First-principles data

Calculations on trinickel silicide [Pm-3m] (0.2 at% Si above stoichiometry) with r2SCAN + dilute-defect thermodynamics (remark: this method missed its lab check on diffusion in compounds; uses lower magnetic states in which it wasn't relaxed) yield a sum of effective vacancy formation energy and migration energy for diffusion via Ni vacancies at 300 °C of 2.33 eV, a sum of effective vacancy formation energy and migration energy for diffusion via Si vacancies at 300 °C of 5.07 eV, an apparent diffusion activation energy at 300 °C, Ni antisite–vacancy complex mechanism, formation plus migration of 6.74 eV, an apparent diffusion activation energy at 300 °C, Si antisite–vacancy complex mechanism, formation plus migration of 2.21 eV, an effective E_a of diffusion by the divacancy mechanism at 300 °C, sum of formation and migration energies of 4.83 eV and an effective activation energy for diffusion via the Ni interstitial at 300 °C (formation + migration) of 4.07 eV.